Calculated properties

[r²SCAN+rVV10] fcc Rh, non-spin-polarized: energy of formation = 0.00 eV per atom